Simulation summary

We ran r2SCAN with the RPA's correction on a neutral Pt vacancy in LaPt5 (space group P6/mmm) and found that its energy of a vacancy of Pt with the RPA's correction is 1.24 eV.
We ran r2SCAN with the RPA's correction on the neutral Pt vacancy in ErPt$_{7}$ (space group Fm$\bar{3}$m, No. 225) and found that its energy of a vacancy of Pt with the RPA's correction is 1.26 eV.
We ran the RPA on a vacancy (on r2SCAN's orbitals, as a correction to PBEsol) on the neutral Pt vacancy in Pt$_{7}$Ge (space group Fm$\bar{3}$m, No. 225) and found that its energy of a vacancy of Pt with the RPA's correction is 0.74 eV.
When the neutral Pt vacancy in CaPt$_{3}$Al$_{2}$ (space group P6/mmm, No. 191) is calculated with r2SCAN with the RPA's correction, the energy of a vacancy of Pt with the RPA's correction is 2.47 eV.
When the neutral Pt vacancy in Cu3Au-type Pt$_{3}$Pb is calculated with r2SCAN with the RPA's correction, the energy of a vacancy of Pt with the RPA's correction is 0.57 eV.
When the neutral Pt vacancy in ScPt$_{7}$ (space group Fm$\bar{3}$m, No. 225) is calculated with r2SCAN with the RPA's correction, the energy of a vacancy of Pt with the RPA's correction is 1.47 eV.
When the neutral Pt vacancy in Pt$_{7}$Cd (space group Fm$\bar{3}$m, No. 225) is calculated with r2SCAN with the RPA's correction, the energy of a vacancy of Pt with the RPA's correction is 1.21 eV.
We ran r2SCAN with the RPA's correction on the neutral Pt vacancy in Cu3Au-type HfPt$_{3}$ and found that its energy of a vacancy of Pt with the RPA's correction is 2.52 eV.